Calculated properties

## amorphous HfO2 film surface with an areal OH density of 6.7/nm², reaction [C6H6N]* + LaCp3 → C5H5* + [C6H6N]La(C5H5)2 (LaCp3 = tris(cyclopentadienyl)lanthanum) at a full inhibitor layer of aniline (bound by aniline + OH* → C6H6N* + H2O; 4.2 per nm²), 1.19 nm² cell, gas at 10 Pa
transition-state theory on optB88-vdW//r²SCAN+rVV10 results
remark: not checked against measurements; from a constrained structure, not a true saddle; one patch of a glass that a learned potential made; the constraint may raise the top; with estimated vibrations
Arrhenius parameter E_a for the rate constant from the adsorbed state at 250 °C: 2.20 eV
lg(k/s⁻¹) for the reaction starting from the adsorbed state, 250 °C: -9.7
log10 of the reverse rate constant in s⁻¹ at 250 °C: 3.3
lg of the reactive collision probability at the surface at 250 °C: -17.7